First-principles data

HSE06 gives Ba2TiSnO6 in P4/mmm a volume of 13.3 Å³/atom. GGA-PBEsol predicts that Al₃Rh₂W in #123 has a ΔHf of -0.65 eV/atom. r²SCAN predicts that ReMnSr₂O₆ in #225 (at a pressure of 8 GPa) (remark: doubtful) has a D(E) averaged from about 0.2 eV below to about 0.2 eV above EF of 0.354 states/eV per atom, a spin polarisation near the Fermi level of -20.07 % and a highest spin magnetic moment among all atomic sites of 3.172 μB. GGA-PBEsol predicts that Co₄IrRu in #12 (remark: without LO-TO splitting) has an ω_max(Γ) of 428 cm^-1. PET-OMat-S+D3(BJ) (machine-learned potential) predicts that inverse perovskite InTi₃N ((111) biaxial strain, ε = +1.2%) has an elastic strain energy of 2.611 meV/atom and a ⟨σ∥⟩ (tension positive) of 2.420 GPa. GGA-PBEsol gives NpAsTe in #129 (under uniaxial strain of +3% in the [001] direction) a net magnetization of 1.21 μ_B/atom. HSE12 predicts that Bi₂VZr₃Sc₃ in #189 has a calculated band gap of 0.00 eV. MACE-MPA-0 (machine-learned potential) predicts that V₂HfC₂ in #71 has a wavenumber of the lowest-lying optical phonon at the Brillouin zone centre (negative if imaginary) of 133.2 cm^-1.